| Compound | Case | Functional | Remark | Result |
|---|---|---|---|---|
| decomposition of adsorbed CHCHC to adsorbed CHC and adsorbed CH on the Mo(110) surface | - | harmonic transition-state theory on RPBE//rev-vdW-DF2 | - | lg(k_fwd/s⁻¹) at 200 °C 9.2; lg(k_fwd/s⁻¹) at 300 °C 9.8; lg(k_fwd/s⁻¹) at 400 °C 10.3; log₁₀(k_−1/s⁻¹), reverse step, per site with θ = 1 for each reacting adsorbate, T = 300 °C 1.0 |
| reaction Ru(chd)(CO)2* → Ru(CO)2* + chd* on Ru(10-11) | chd: 1,3-cyclohexadiene | harmonic transition-state theory on r2SCAN+rVV10//rev-vdW-DF2 | the same calculation in rev-vdW-DF2 missed its lab check on barriers; only an estimate, as no saddle converged | lg(k_fwd/s⁻¹) at 200 °C 6.3; lg(k_fwd/s⁻¹) at 300 °C 7.6; lg(k_fwd/s⁻¹) at 400 °C 8.6; log₁₀(k_−1/s⁻¹), reverse step, per site with θ = 1 for each reacting adsorbate, T = 300 °C 1.1 |
| dissociation of adsorbed CHCHCO into adsorbed CCHCO and H on Rh(111) | - | harmonic transition-state theory on optB88-vdW//rev-vdW-DF2 | the same calculation in rev-vdW-DF2 missed its lab check on barriers | lg(k_fwd/s⁻¹) at 200 °C 7.9; lg(k_fwd/s⁻¹) at 300 °C 8.8; lg(k_fwd/s⁻¹) at 400 °C 9.5; log₁₀(k_−1/s⁻¹), reverse step, per site with θ = 1 for each reacting adsorbate, T = 300 °C 8.4 |
| H-elimination step cyclo[C(CH2CH3)CH2CH2CH2CH]* → cyclo[C(CH2CH3)CH2CH2CHCH]* + H* on an Ir(211) slab | - | harmonic transition-state theory on rev-vdW-DF2 | this method missed its lab check on barriers | lg(k_fwd/s⁻¹) at 200 °C 11.2; lg(k_fwd/s⁻¹) at 300 °C 11.5; lg(k_fwd/s⁻¹) at 400 °C 11.8; log₁₀(k_−1/s⁻¹), reverse step, per site with θ = 1 for each reacting adsorbate, T = 300 °C 4.8; log10 of the reaction probability per incident gas molecule at 300 °C 0.0 |